Computed values

F3KOV [C2/m] was studied in r²SCAN+U, where its V/N equals 14.8 Å³/atom.